At the PBEsol ΔSCF on r²SCAN+rVV10 geometries level, a Cl atom (in Cl3Si; bonded to Si) of reacted SiCl4 (split into Cl3Si (on Ru) and Cl (on Ru)) on adsorbate-free Ru(0001) (surface concentration Γ = 0.99 nm⁻²) (remark: its lab check passed, but had no case like this; other products may be lower) shows a Cl 2p3/2 core-level binding energy relative to EF (calibrated against one experimental peak) of 199.04 eV.
At the HSE06 ΔSCF on r²SCAN+rVV10 geometries level, a Cl atom (bonded to Si of the surface) of reacted Cl2 (split into Cl (on Si) and Cl (with no bond to the surface)) on Si(100)-(2×1):H,NH2 with one of each on every dimer and all NH2 along the same edge of the row (surface concentration Γ = 0.85 nm⁻²) (remark: other products may be lower) shows an EB(Cl 2p3/2) (adsorbate-free surface E_vac = 0, calibrated to one experimental line) of 203.37 eV.
According to PBEsol ΔSCF on r²SCAN+rVV10 geometries, a Cl atom (in Cl3Hf; bonded to Hf; one of 3 alike) of the adsorbed product of the step O-H* + HfCl4 → O-HfCl3* + HCl on dried non-crystalline SiO2 with strained, surface-exposed Si and free OH at an areal density of 1.4 nm⁻² (surface concentration Γ = 0.69 nm⁻²) (remark: its lab check passed, but had no case like this; one small patch, and a learned potential made the glass; the surface is metastable, as it has a lower form; the product may have lower forms) has an EB(Cl 2p3/2) (adsorbate-free surface E_vac = 0, calibrated to one experimental line) of 205.34 eV.